Task: estimate the r²SCAN result for a Ga atom (bonded to 4 O; to 5 O without the defect; 2.98 Å from the defect) at an O vacancy holding one H (charge -1; as H on metal; the missing O was bonded to 1 Ga and 2 Zn; nearest metals Ga at 1.8 Å, Zn at 2.0 Å, Zn at 2.7 Å, Ga at 3.0 Å and Ga at 3.3 Å) in amorphous phase of InGaZnO4 (3 K/ps quench) (remark: not checked against measurements; a learned potential made the glass; metals trap two of the electrons, and in HSE06 such forms are almost never as stable as charge +1; includes a lasting rearrangement of the glass; without the cell's charged background, about 0.2 eV higher per unit of positive charge; with the core hole its sign may differ).
Answer: Ga 1s XPS binding energy shift (initial-state approximation) referenced to the mean of all Ga sites in the defect-free film 0.08 eV and Ga 1s binding energy shift in the initial-state approximation, relative to the same atom without the defect -0.18 eV